DFT results

r²SCAN gives the (201) surface of Ti₄NbC₄ (titanium niobium carbide) (#12) a surface energy of 2.36 J/m².
r²SCAN gives the (110) surface of Pd₅B (palladium boride) (#14) a surface energy of 1.59 J/m².
r2SCAN+rVV10 predicts that the CdIn₄P₄Se (101) surface (#82) (remark: may be polar) has a surface energy of 0.91 J/m².
r2SCAN+rVV10 gives the (110) surface of Hg4Se3S (Pmn21) (remark: perhaps lowered by a distortion) a surface energy of 0.27 J/m².
r²SCAN gives the intermetallic ScHf₃Zr₂ (101̄3) surface (#189) a surface energy of 1.97 J/m².
r²SCAN gives the (110) surface of V₅C₂ (vanadium carbide) (#15) a surface energy of 3.20 J/m².
r²SCAN gives the (001) surface of SrNdAlO4 (I4mm) (remark: may be polar) a surface energy of 1.18 J/m².
r²SCAN gives the Sr₂Si₅N₈ (001) surface (#31) (remark: may be polar) a surface energy of 2.31 J/m².